[r²SCAN+rVV10] Ag2Al2Te3S (C2): ρ = 5.14 g/cm^3, formation energy with respect to competing phases = 37 meV/atom, cohesive energy = 3.55 eV per atom
[derived from harmonic phonons (r²SCAN+U, with PBEsol+U's Born charges)] lithium uranium fluoride Li3UF6 (P21/m): r2SCAN+U lattice heat capacity per unit volume at 298 K in the harmonic approximation = 3.19 MJ/(m³·K)
[G0W0 from r²SCAN] platinum telluride Pt2Te (P63/mmc): G0W0 quasiparticle lifetime of electrons 2 eV above the Fermi level = 9.9 fs, G₀W₀ IMFP for 2 eV electrons = 6.8 nm, G₀W₀ IMFP for 5 eV electrons = 2.6 nm, inelastic lifetime τ of 2 eV holes in the G0W0 approximation = 8.9 fs, G0W0 hole inelastic mean free path at 2 eV = 2.4 nm
[DFT (r2SCAN)] RuZn6 (Fm-3m), no spin: volume = 14.9 Å³ per atom
[DFT (r2SCAN)] cadmium diarsenide (I4122): volume = 25.4 Å³ per atom
[DFT (r2SCAN)] niobium oxide trifluoride (P212121): net spin moment = 0.00 Bohr magnetons per atom
[r²SCAN+rVV10, harmonic] silver vanadium selenide Ag3VSe4 (P-43m), element: Ag: r2SCAN frequency of the lowest optical mode at Γ (negative values denote imaginary frequencies) = 29 cm-1, ω_max(Γ) (r2SCAN, no LO-TO splitting) = 306 cm-1, r2SCAN frequency of the softest cell-doubling mode (imaginary shown as negative) = 12 cm-1, frequency of the leading phonon instability in r²SCAN (negative, 0 if no mode is unstable) = 0 cm-1, maximum phonon energy ħω_max (r²SCAN) = 318 cm-1, mode-averaged phonon frequency ω_avg from the r2SCAN meta-GGA = 146 cm-1
[r²SCAN+U] Mn2Ti3GeO12 (C2/m): ρ = 4.83 g/cm^3